1. tetragonal BiCY3(100) (P4/mbm, tetragonal), 10.3 Å thick: SG4 (remark: doubtful: it includes the strain energy of another functional's geometry) surface energy per unit area 1.20 J/m^2
2. orthorhombic AuO3Ra2(001) (Immm, orthorhombic), 13.4 Å thick: r2SCAN surface energy per unit area 0.51 J/m^2
3. monoclinic BiSTe(110) (C2/m, monoclinic), 16.4 Å thick: PBEsol surface energy per unit area 0.33 J/m^2
4. orthorhombic GdNiO3(100), 5.5 Å thick: r2SCAN surface energy per unit area 1.37 J/m^2
5. tetragonal CaNRh(110) (P4/mmm, tetragonal), 7.5 Å thick: PET-MAD-S 1.6 (machine-learned potential) surface energy per unit area 0.81 J/m^2
6. tetragonal Fe5Ti4Zr(110) (P4/mmm, tetragonal), 4.2 Å thick: EAM (force field) surface energy per unit area 1.94 J/m^2
7. Sn3Ge4C (P3m1), (11-20) surface, 8.1 Å film: r2SCAN+rVV10 surface energy per unit area 0.79 J/m^2
8. orthorhombic Au2PRbSe4(010) (I222, orthorhombic), 4.0 Å thick: HISS (remark: doubtful: it includes the strain energy of another functional's geometry) surface energy per unit area 0.08 J/m^2